DFT results

RPBE on r2SCAN geometries run on moly disilicide in I4/mmm, lanthanum at the molybdenum position (LaMo), element-rich limits at μ_i = μ_i(pure element) or where a vacancy formation energy reaches zero, other compounds neglected (remark: not checked against measurements; may not be converged with the cell's size) finished: dissolution energy of La from bulk La (Mo-rich) = 6.40 eV, dissolution energy of La from bulk La (Si-rich) = 5.02 eV
RPBE on r2SCAN geometries run on added Re atom in a-TiB2, geometry-optimized from the largest cavities, site average (remark: not checked against measurements; a learned potential made the glass; the glass settled further at some sites) finished: solution energy with respect to elemental bulk Re = -0.33 eV
r²SCAN run on molybdenum monophosphide in P-6m2, interstitial cadmium atom (Cd_i) (remark: not checked against measurements; it pushes an atom of P off its site) finished: Cd defect formation energy (reference: elemental bulk Cd) = 8.10 eV
optB86b-vdW on r2SCAN geometries run on titanium monosilicide in Pnma, cadmium at the silicon position (CdSi), element-rich limits at μ_i = μ_i(pure element) or where a vacancy formation energy reaches zero, other compounds neglected (remark: not checked against measurements) finished: dissolution energy of Cd from bulk Cd (Ti-rich) = 1.02 eV, dissolution energy of Cd from bulk Cd (Si-rich) = 2.56 eV
optB86b-vdW on r2SCAN geometries run on niobium metal in Im-3m, sodium substitutional (NaNb) (remark: not checked against measurements) finished: Na defect formation energy (reference: elemental bulk Na) = 2.97 eV
RPBE on r2SCAN geometries run on tantalum mononitride in P-62m, silicon at the nitrogen position (SiN) (remark: not checked against measurements; may not be converged with the cell's size) finished: defect formation energy of dissolved Si, chemical potentials set by bulk Si and N2 = 5.57 eV
RPBE on rescaled r2SCAN geometries run on Mo3Al in Pm-3n, P trapped at a vacancy of Mo, P next to 11 Mo and 1 Al, one Al atom moved from its own site to a site of Mo, including the vacancy's formation, P taken from P2 gas, removed Mo referred to the pure element (remark: not checked against measurements) finished: dissolution energy neglecting zero-point vibrations = 0.22 eV, dissolution energy with r2SCAN zero-point correction = 0.24 eV
RPBE on r2SCAN geometries run on tungsten monocarbide in P-6m2, beryllium at the carbon position (BeC), element-rich limits at μ_i = μ_i(pure element) or where a vacancy formation energy reaches zero, other compounds neglected (remark: not checked against measurements) finished: dissolution energy of Be from bulk Be (W-rich) = 3.10 eV, dissolution energy of Be from bulk Be (C-rich) = 3.50 eV